## the reaction Ru(C2H5)Cp(CO)2* → Ru(C2H5)Cp(CO)* + CO* on Ru(10-15) precovered with 1.8 (Cp) per nm², 1.69 nm² cell
rev-vdW-DF2 results
breaking Ru-C bond distance at the TS: 2.44 Å
magnitude of the TS imaginary frequency with the slab atoms held fixed: 82 cm-1
q_Bader(ads) at the TS: -0.69 e
ZPE(TS) − ZPE(reactant state): -0.01 eV